According to MACE-MPA-0 (machine-learned potential), tetragonal MnFePt<sub>3</sub>Ni<sub>3</sub> (P-4m2) (-3% biaxial strain in the (001) plane) has a strain energy of 23.92 meV per atom and a direction-averaged in-plane stress σ<sub>ip</sub> (positive for tension) of -10.24 GPa.

According to DFT (PBEsol), monoclinic TiSiN<sub>2</sub>O (Cc) (remark: without LO-TO splitting) has a highest Γ-point phonon frequency of 947 cm⁻¹.

According to DFT (PBEsol), tetragonal Ba<sub>2</sub>TiSnO<sub>6</sub> (P4/mmm) (+3% biaxial strain in the (110) plane, other dimensions held) has a direction-averaged in-plane stress σ<sub>ip</sub> (positive for tension) of 9.737 GPa.

At the DFT (PBE) level, Ni2GeSi (Pmc21) (-0.5% biaxial strain in the (010) plane) shows a density of states within about 0.2 eV of the Fermi energy of 0.279 states/eV per atom, a strain energy of 0.597 meV per atom and a direction-averaged in-plane stress σ<sub>ip</sub> (positive for tension) of -1.337 GPa.